PET-MAD-S 1.6+D3(BJ) (machine-learned potential) gives Sr2Ca4SeTe5 (C2/m, No. 12) a bulk elastic modulus of 41 GPa.
r²SCAN predicts that an Ag atom occupying a Si lattice site in magnesium metasilicate post-perovskite (Cmcm, No. 63) (1 out of 6) has a ΔE_sub of 10.22 eV.
LDA predicts that a neutral Hf vacancy in Be17Hf2 (R-3m, No. 166) (38-site supercell) has an electronic DOS in a window of about ±0.4 eV centered on the Fermi energy of 0.171 states/eV per atom.
GGA-PBEsol gives a (0001) slab of IrAl3 (P6_3/mmc, No. 194) (slab thickness = 15.5 Å) a surface energy γ of 1.62 J/m^2.